WH2Cp2 adsorbed on W(110) / rev-vdW-DF2 (remark: this method missed its lab check on binding energies; some starts fell apart, so it may be short-lived) / harmonic free energy of adsorption at 10 Pa (200 °C): -3.74 eV / harmonic free energy of adsorption at 10 Pa (300 °C): -3.45 eV / harmonic free energy of adsorption at 10 Pa (400 °C): -3.17 eV
SiH2(NMe2)2 adsorbed on Ru(0001), with a quarter layer of O in hcp hollows (2×2), molecular adsorbate, areal density 0.99 nm⁻² / r2SCAN+rVV10 (remark: not checked against measurements; at best metastable, as a reacted form is lower in r2SCAN+rVV10; a bond of the surface opens) / adsorption energy (negative if bound): -2.87 eV
the reaction Al(CH3)2Cl* → Al(CH3)Cl* + CH3* on Al-terminated θ-CuAl2(001) / harmonic transition-state theory on rev-vdW-DF2 (remark: this method missed its lab check on barriers) / log10 of the forward rate constant in s⁻¹ (200 °C): 8.2 / log10 of the forward rate constant in s⁻¹ (300 °C): 8.8 / log10 of the forward rate constant in s⁻¹ (400 °C): 9.3 / log10 of the backward rate constant in s⁻¹ (300 °C, per site at unit coverages): 8.0 / log10 of the reaction probability per collision from the gas (300 °C): 0.0
the reaction Mo(CO)4* → Mo(CO)3* + CO* on Mo/N-terminated β-Mo2N(001) / optB88-vdW//rev-vdW-DF2 (remark: the same calculation in rev-vdW-DF2 missed its lab check; a bond is so stretched that an adsorbate may be little more than its pieces; a ligand is bound by another atom than usual; the saddle has no imaginary mode on a rigid slab) / activation barrier from the adsorbed reactant: 0.42 eV
4H-SiC (P63mc), O on C's site next to a vacancy of Si, in its lowest form at each charge / DFT (r2SCAN) (remark: not checked against measurements) / lowest principal value of the elastic dipole (positive if it expands the crystal) (charge -1, Fermi level at the valence band top): -5.8 eV / middle principal value of the elastic dipole (positive if it expands the crystal) (charge -1, Fermi level at the valence band top): 1.2 eV / highest principal value of the elastic dipole (positive if it expands the crystal) (charge -1, Fermi level at the valence band top): 4.0 eV
ZnTe (zinc telluride) (F-43m, No. 216), APB on (110), laterally displaced from the ideal geometry, in-plane biaxial strain ε = −2% / PBEsol on r2SCAN geometries (remark: not checked against measurements) / fault energy: 1131 mJ/m²
initially clean amorphous InGaZnO4 with 6.0 O atoms per nm² each replaced by 2 Br, reaction O(surface) + 2 HBr(g) → 2 Br(surface) + H2O(g), 1.16 nm² supercell / HSE06//r2SCAN+rVV10 (remark: not checked against measurements; a rebuilt layer, which a real surface needn't reach; one patch of a glass that a learned potential made) / mean reaction energy (from zero up to this coverage): -2.11 eV / mean reaction energy (from 3.4 per nm² up to this coverage): -1.71 eV
EI fragmentation Pb(OH)2 + e⁻ → [OH]⁺ + Pb(OH) + 2e⁻ (gas phase) / r2SCAN-D4//ωB97X-D3(BJ) (remark: not checked against measurements) / thermochemical threshold energy at 0 K: 16.36 eV
layered hexagonal (held flat) GaN with Nd on 4.17% of the cation sites, stress-free, one quasi-random Ga46Nd2N48 cell / r2SCAN+rVV10 / volume per cation site: 22.85 Å³ / c/a ratio: 1.420
CH3NCH adsorbed on the Al/Co termination of CoAl(110) / rev-vdW-DF2 / net Bader charge on the adsorbate: -1.00 e / work function change on adsorption (one adsorbate per 0.91 nm²): -0.66 eV / highest harmonic wavenumber of the adsorbate: 3005 cm-1
amorphous gallium zinc oxide with an atomic Ga:Zn ratio of 5:1, O atom (bonded to 2 Ga and 1 Zn at 1.85 to 2.04 Å), defect-free, melt-quenched sample 2 / r2SCAN with semicore states (remark: such values missed their lab check; a learned potential made the glass; the sign means little, as η is near 1) / quadrupole coupling C_Q of ¹⁷O: 4.20 MHz
monoclinic (P21/c) ZrO2 with Ga on 3.12% of the cation sites and F on 1.56% of the anion sites, stress-free, one quasi-random Zr31GaO63F cell / hybrid DFT (HSE06) (remark: not checked against measurements) / computed band gap (counting any defect levels): 5.3 eV
two-atom system of uncharged Sr and Hf in free space, μ < 0 if Hf is δ−, lowest-energy electronic solution found / scalar-relativistic r2SCAN / dipole moment (2.4 Å apart): -4.30 D / dipole moment (2.6 Å apart): -2.60 D / dipole moment (2.8 Å apart): -1.92 D
gaseous AlMe2(dmae), name: (2-dimethylaminoethoxo)dimethylaluminium / ωB97X-D3(BJ) / Al-C distance (center to ligand): 1.969 Å / Al-O distance: 1.763 Å / Al-N distance: 2.064 Å / C-Al-C angle: 117 degrees / smallest C-Al-N angle: 105 degrees / largest C-Al-N angle: 108 degrees
polar o-phase (Pca21) ZrO2 (100) film with 4 layers of metal ions and vacuum on both sides, bulk polarization along c, pristine surfaces / PBEsol on r2SCAN+rVV10 geometries (remark: not checked against measurements) / energy of the crystal that it was cut from relative to the bulk monoclinic (P21/c) phase: 52.3 meV per cation
interstitial Na in amorphous TaN, relaxed from the largest voids, site-averaged / PBEsol on r2SCAN geometries (remark: the same calculation in r2SCAN missed its lab check; a learned potential made the glass; single hops understate the barrier to diffusion) / barrier of the easiest single hop: 2.04 eV / solution energy at the easiest hop's saddle (against bulk Na): 2.67 eV
an adlayer of NH2 on Ni/Si-terminated NiSi(111), 1.16 nm² cell / rev-vdW-DF2 / work function (6.9 per nm²): 2.81 eV / mean Bader charge per adsorbate (6.9 per nm²): -0.76 e / work function (8.6 per nm²): 3.08 eV / mean Bader charge per adsorbate (8.6 per nm²): -0.73 e / work function (10.4 per nm²): 3.23 eV / mean Bader charge per adsorbate (10.4 per nm²): -0.73 e
methylated amorphous SiO2 (a model of SiOCH), with 2.8 Si-CH3 and 1.4 OH per nm², reaction [CHO2]* + Ru(EtCp)2 → EtCp* + [CHO2]Ru(EtCp) (Ru(EtCp)2 = bis(ethylcyclopentadienyl)ruthenium) at a full inhibitor layer of HCOOH (bound by HCOOH + OH* → CHO2* + H2O; 1.4 per nm²), less one molecule per cell,, 1.45 nm² cell / r2SCAN+rVV10 (remark: not checked against measurements; from a constrained structure, not a true saddle; one patch of a glass that a learned potential made; the slab may have a lower form) / transition-state energy (relative to the separated reactants): 2.89 eV / activation barrier (from the adsorbed state): 3.55 eV
rupture of the silicon–oxygen bond of the low-k organosilicate model compound Si(OSiH3)(CH3)2-OSiH3 by the F⁻ anion in an aqueous medium, extra explicit H2O: 3, etchant: 1 mol/L, pathway: direct, no adduct / ωB97M-V/SMD//B3LYP-D4 (remark: this method missed its lab check; the change with temperature is unreliable; a lower path may exist) / Gibbs energy barrier at 80 °C (largest rise from the reactants or any minimum reached first): 123.5 kJ/mol / log10 of the Eyring rate per bond in s⁻¹ (80 °C, 1 mol/L of etchant): -5.4
a bilayer of α-In2Se3-type In2S3 (fourfold side down) midway between AbBcA BaAcB and AbBcA CbBaC stacking, sites lettered from the bottom, anions in capitals / HSE06-D3(BJ) on r2SCAN+rVV10 geometries (remark: not checked against measurements; a layer's own planes slip at some shifts, so it may keep its form only by symmetry) / electrostatic potential step (vacuum above minus below): -3376.8 mV
gas-phase ligand-exchange intermediate (reactants MoOF4 + Al(CH3)3, products MoO(CH3)F3 + Al(CH3)2F), singlet state, after bond formation but before bond cleavage / ωB97M-V//ωB97X-D3(BJ) (ωB97X-V for some structures) (remark: not checked against measurements) / enthalpy at 298 K relative to the separated reactants: -67.3 kJ/mol
anatase TiO2, (001) film clamped to the lattice of CaRuO3, space group I41/amd, the ideal anatase cell's axes a ≤ b / DFT (PBEsol) (remark: the same calculation in r2SCAN+rVV10 missed its lab check; r2SCAN+rVV10 missed a lab check of how strain shifts anatase's soft mode) / soft-mode frequency along a: 199 cm-1 / soft-mode frequency along b: 199 cm-1 / soft-mode frequency along c: 334 cm-1 / soft-mode share of the ionic permittivity along a: 0.90 / soft-mode share of the ionic permittivity along b: 0.90 / soft-mode share of the ionic permittivity along c: 1
Ba3Sn5 (Cmcm, No. 63), r²SCAN geometry, b < a < c setting / DFT (r2SCAN) / product ρλ of resistivity and mean free path (constant mean free path, along a): 49.9 ×10⁻¹⁶ Ω m² / product ρλ of resistivity and mean free path (constant mean free path, along b): 38.4 ×10⁻¹⁶ Ω m² / product ρλ of resistivity and mean free path (constant mean free path, along c): 35.6 ×10⁻¹⁶ Ω m² / product ρλ of resistivity and mean free path (constant mean free path, from the conductivity's mean over directions): 40.4 ×10⁻¹⁶ Ω m²
β-trisilicon tetranitride (P6_3/m, No. 176), pair made of interstitial hydrogen and phosphorus incorporated on the silicon sublattice (H_i–P_Si), spin-polarized, total moment 1 μB at charge state -1 and 0 μB at charge state -2 / hybrid DFT (HSE06) (remark: it has rearranged away from the named sites; one charge is never the lowest (negative U); such barriers missed their lab check, and real ones can be far lower) / classical capture barrier from the configuration-coordinate curves (electron capture at charge -1): 0.05 eV / Marcus capture barrier (electron capture at charge -1): 0.03 eV / Marcus capture barrier (hole capture at charge -2): 1.63 eV